Computed values

According to transition-state theory on optB88-vdW//r2SCAN+rVV10, the reaction Ru(tmm)(CO)3 → Ru(tmm)(CO)2* + CO* (Ru(tmm)(CO)3 = tricarbonyl(trimethylenemethane)ruthenium) at a full inhibitor layer of CF3C2H4SH (bound by CF3C2H4SH → C3H4SF3* + ½ H2; 5.6 per nm²), less one molecule per cell, on bare (100) face of TiN (1.78 nm² supercell, gas pressure 10 Pa) (remark: not checked against measurements; a structure isn't fully relaxed; from a constrained structure, not a true saddle; its electronic state is in doubt; the final products' energy is unknown; with estimated vibrations) has a log10 of the net rate per site in s⁻¹, ignoring competing reactions (150 °C) of -32.1, a log10 of the net rate per site in s⁻¹, ignoring competing reactions (250 °C) of -26.4 and a log10 of the net rate per site in s⁻¹, ignoring competing reactions (350 °C) of -22.6.
According to transition-state theory on HSE06-D3(BJ)//r2SCAN+rVV10, the reaction C6H4N3* + H* → benzotriazole at a full inhibitor layer of benzotriazole (bound by benzotriazole + OH* → C6H4N3* + H2O; 4.2 per nm²) on non-crystalline HfO2 with 6.7 surface OH groups per square nanometer (simulation cell cross-section 1.19 nm²) (remark: r2SCAN+rVV10 missed its lab check on layers' densities and losses; one patch of a glass that a learned potential made; the loss may only thin the layer) has a log10 of the net rate per site in s⁻¹, ignoring competing reactions (150 °C) of 3.2, a log10 of the net rate per site in s⁻¹, ignoring competing reactions (250 °C) of 5.9, a log10 of the net rate per site in s⁻¹, ignoring competing reactions (350 °C) of 7.6 and a log10 of the net rate per site in s⁻¹, ignoring competing reactions (450 °C) of 8.8.
According to rev-vdW-DF2//r2SCAN+rVV10, HfCl4 adsorbed on a full inhibitor layer of acetone (bound by acetone → C3H5O* + ½ H2; 4.4 per nm²), less one molecule per cell, on bare Ru(0001) surface (simulation cell cross-section 1.57 nm²) (remark: not checked against measurements) has a molecular adsorption energy (negative if bound) of -1.13 eV.
At the r2SCAN+rVV10 level, MoOCl4 adsorbed on alpha-cristobalite SiO2(101) with a surface Cl concentration of 4.9 atoms nm⁻² (simulation cell cross-section 1.63 nm²) (remark: not checked against measurements) shows a molecular adsorption energy (negative if bound) of -0.49 eV.
At the transition-state theory on optB88-vdW//r2SCAN+rVV10 level, (ethylcyclopentadienyl)(pyrrolyl)ruthenium adsorbed on a full inhibitor layer of butanethiol (bound by BuSH → C4H9S* + ½ H2; 6.1 per nm²) on bare Cu(111) surface (simulation cell cross-section 1.48 nm²) (remark: not checked against measurements; with estimated vibrations) shows a log10 of the rate constant of molecular desorption in s⁻¹ (150 °C) of 12.5.
At the optB88-vdW//r2SCAN+rVV10 level, the reaction LaCp3 → C15H14La* + H* (by C-H scission; LaCp3 = tris(cyclopentadienyl)lanthanum) at a full inhibitor layer of (dimethylamino)trimethylsilane (bound by SiMe3(NMe2) → SiC5H14N* + ½ H2; 2.0 per nm²), less one molecule per cell, on bare W(110) surface (simulation cell cross-section 1.48 nm²) (remark: not checked against measurements) shows a reaction energy (from the separated reactants to the adsorbed products) of -2.79 eV.
According to transition-state theory on HSE06-D3(BJ)//r2SCAN+rVV10, the reaction [C5H7O2]* + MoCl5 → Cl* + [C5H7O2]MoCl4* at a full inhibitor layer of acetylacetone (enol) (bound by Hacac + OH* → C5H7O2* + H2O; 3.6 per nm²), less one molecule per cell, on amorphous Al2O3 with 7.2 OH per nm² (1.11 nm² cell, gas at 10 Pa) (remark: not checked against measurements; an unconfirmed saddle; its electronic state is in doubt; one patch of a glass that a learned potential made; the slab has a lower form; with estimated vibrations) has a log10 of the rate constant of the reaction from the adsorbed state in s⁻¹ (400 °C) of -1.8.
According to transition-state theory on optB88-vdW//r2SCAN+rVV10, the reaction [C4H12NSi]* + Hf(NMe2)4 → NMe2* + [C4H12NSi]Hf(NMe2)3* (Hf(NMe2)4 = tetrakis(dimethylamido)hafnium) at a full inhibitor layer of (dimethylamino)trimethylsilane (bound by SiMe3(NMe2) → SiC4H12N* + CH3*; 1.1 per nm²) on bare WC(0001), W-terminated (0.88 nm² supercell, gas pressure 10 Pa) (remark: not checked against measurements; from a constrained structure, not a true saddle; with estimated vibrations) has a log10 of the rate constant of the reaction from the adsorbed state in s⁻¹ (250 °C) of -25.2.